First-principles data

| formula | symmetry | case | method | remark | result |
|---|---|---|---|---|---|
| trigonal Cu3Al | P3m1 | Ga replacing Al (Ga_Al) (site 1 of 2), 12.5% Ga | HSE06 hybrid DFT | doubtful: the k-mesh, or the interpolation on it, may be too coarse | D(E) averaged from about 0.4 eV below to about 0.4 eV above EF 0.227 states/eV per atom |
| B20 PtAl | P213 | Mg substituting for Al, 1 in 16 | HSE06 hybrid DFT | - | D(E) averaged from about 0.4 eV below to about 0.4 eV above EF 0.238 states/eV per atom |
| monoclinic Ca2FeIrO6 | C2/m | neutral O-site vacancy (V_O) (3-fold site), 40-atom cell | DFT-LDA | not the ground state | D(E) averaged from about 0.4 eV below to about 0.4 eV above EF 0.617 states/eV per atom; spin polarization near the Fermi level 19.37 %; net spin magnetization integrated over the cell 14.62 Bohr magnetons; maximum atom-resolved spin moment 3.317 Bohr magnetons |
| HfZr5N6 | P-6m2 | Sc substituting for Zr (site 1 of 3), 1 in 20 | r2SCAN meta-GGA | - | D(E) averaged from about 0.4 eV below to about 0.4 eV above EF 0.247 states/eV per atom |
| rhombohedral AgIn4SbSe8 | R3m | neutral Sb on the In site (Sb_In) (4-fold site), 28-atom cell | DFT (PBEsol) | - | D(E) averaged from about 0.4 eV below to about 0.4 eV above EF 0.099 states/eV per atom |
| Ti5B6 | Cmmm | Hf substituting for Ti (site 3 of 3), 1 in 20 | HSE06 hybrid DFT | - | D(E) averaged from about 0.4 eV below to about 0.4 eV above EF 0.303 states/eV per atom |
| trigonal K2MgCoH6 | P-3 | neutral K-site vacancy (V_K), 30-atom cell | r2SCAN+rVV10 | - | D(E) averaged from about 0.4 eV below to about 0.4 eV above EF 0.226 states/eV per atom |
| monoclinic Hf2ZrVS8 | P2/m | Cl replacing S (Cl_S) (next to 2 Hf and 1 V), 1 in 16 | HSE06+D3(BJ) | - | D(E) averaged from about 0.4 eV below to about 0.4 eV above EF 0.013 states/eV per atom; net spin magnetization integrated over the cell 3 Bohr magnetons; maximum atom-resolved spin moment 1.802 Bohr magnetons |
| Mg4La2PtAg | Amm2 | neutral La vacancy (next to 3 Ag and 10 Mg), 32-atom cell | MS2 | - | D(E) averaged from about 0.4 eV below to about 0.4 eV above EF 0.600 states/eV per atom |
| hexagonal Ti2W3N5 | P-6m2 | C replacing N (C_N) (site 2 of 3), 1 in 20 | HISS+SOC | - | D(E) averaged from about 0.4 eV below to about 0.4 eV above EF 0.161 states/eV per atom |
| monoclinic MnCoP6 | C2/m | neutral P on the Co site (P_Co), 32-atom cell | r2SCAN meta-GGA | - | D(E) averaged from about 0.4 eV below to about 0.4 eV above EF 0.232 states/eV per atom; spin polarization near the Fermi level -88.33 %; net spin magnetization integrated over the cell 5.969 Bohr magnetons; maximum atom-resolved spin moment 2.060 Bohr magnetons |
| monoclinic Ge7Si4C3 | Cm | N replacing C (N_C) (site 1 of 3), 1 in 9 | DFT (PBEsol) | doubtful: it relaxed to a cell whose proportions differ from the given one's by over 8% | D(E) averaged from about 0.4 eV below to about 0.4 eV above EF 0.132 states/eV per atom |
| Ta4CoP | I422 | As substituting for P, 1 in 4 | HISS | - | D(E) averaged from about 0.4 eV below to about 0.4 eV above EF 0.292 states/eV per atom |
| tetragonal Zr2PtGa2 | P4/mbm | - | MS1 | - | D(E) averaged from about 0.4 eV below to about 0.4 eV above EF 0.385 states/eV per atom |
| tetragonal ZrTiN2 | P4mm | - | r2SCAN meta-GGA | - | D(E) averaged from about 0.4 eV below to about 0.4 eV above EF 0.393 states/eV per atom |
| monoclinic Ni3GeSi2 | P2_1/m | neutral Ge-site vacancy (V_Ge), 24-atom cell | DFT (PBEsol) | - | D(E) averaged from about 0.4 eV below to about 0.4 eV above EF 0.274 states/eV per atom |
| tetragonal YMo2Si2C | P4/mmm | - | DFT-LDA | - | D(E) averaged from about 0.4 eV below to about 0.4 eV above EF 0.556 states/eV per atom |
| tetragonal NbPd9Ag2 | P4/mmm | Li replacing Ag (Li_Ag), 1 in 4 | DFT (PBEsol) | - | D(E) averaged from about 0.4 eV below to about 0.4 eV above EF 0.827 states/eV per atom |
| Ti2MoPd | Fm-3m | neutral Pd vacancy, 32-atom cell | DFT (PBEsol) | - | D(E) averaged from about 0.4 eV below to about 0.4 eV above EF 0.633 states/eV per atom |
| LaAl2Si2 | I4/mmm | neutral La vacancy, 45-atom cell | HSE06 hybrid DFT | - | D(E) averaged from about 0.4 eV below to about 0.4 eV above EF 0.337 states/eV per atom |
| orthorhombic Hf4PdCu | Cmmm | neutral Pd on the Cu site (Pd_Cu), 36-atom cell | optPBE-vdW | - | D(E) averaged from about 0.4 eV below to about 0.4 eV above EF 0.635 states/eV per atom |
| monoclinic CoPd7 | C2/m | - | r2SCAN meta-GGA | - | D(E) averaged from about 0.4 eV below to about 0.4 eV above EF 1.113 states/eV per atom; spin polarization near the Fermi level -30.93 %; maximum atom-resolved spin moment 2.369 Bohr magnetons |
| D019 Mn3Ga | - | Zr replacing Mn (Zr_Mn), 1 in 18 | r2SCAN+rVV10 | not the ground state | D(E) averaged from about 0.4 eV below to about 0.4 eV above EF 0.789 states/eV per atom; spin polarization near the Fermi level -45.04 %; net spin magnetization integrated over the cell 56.35 Bohr magnetons; maximum atom-resolved spin moment 3.634 Bohr magnetons |
| tetragonal IrPdZnSn | I-4m2 | - | r2SCAN meta-GGA | - | D(E) averaged from about 0.4 eV below to about 0.4 eV above EF 0.334 states/eV per atom |
| tetragonal Hf4NiSn | P4/mcc | Ge replacing Sn (Ge_Sn), 1 in 4 | HSE06 hybrid DFT | - | D(E) averaged from about 0.4 eV below to about 0.4 eV above EF 0.706 states/eV per atom |
| tetragonal SrVCoP2 | I-4m2 | Ni replacing Co (Ni_Co), 1 in 5 | r2SCAN meta-GGA | - | D(E) averaged from about 0.4 eV below to about 0.4 eV above EF 0.535 states/eV per atom; spin polarization near the Fermi level -0.82 %; net spin magnetization integrated over the cell 10.35 Bohr magnetons; maximum atom-resolved spin moment 1.300 Bohr magnetons |
| hexagonal Zr5Ge3 | P6_3/mcm | - | SG4 | - | D(E) averaged from about 0.4 eV below to about 0.4 eV above EF 0.553 states/eV per atom |
| rhombohedral Ta4W3 | R-3m | - | DFT (PBEsol) | - | D(E) averaged from about 0.4 eV below to about 0.4 eV above EF 0.814 states/eV per atom |
| orthorhombic Mg2Pd3Cu3 | Pmmm | - | r2SCAN+D3(BJ)-ATM | - | D(E) averaged from about 0.4 eV below to about 0.4 eV above EF 0.234 states/eV per atom |
| hexagonal Ta3ZnC2 | P6_3/mmc | - | DFT-LDA | - | D(E) averaged from about 0.4 eV below to about 0.4 eV above EF 0.397 states/eV per atom |
| orthorhombic V3C2 | Cmcm | Fe replacing vanadium (Fe_V) (4-fold site), 1 in 18 | HSE06 hybrid DFT | - | D(E) averaged from about 0.4 eV below to about 0.4 eV above EF 0.395 states/eV per atom |
| In2B2Sb3As | Cm | - | rev-vdW-DF2 | - | D(E) averaged from about 0.4 eV below to about 0.4 eV above EF 0.239 states/eV per atom |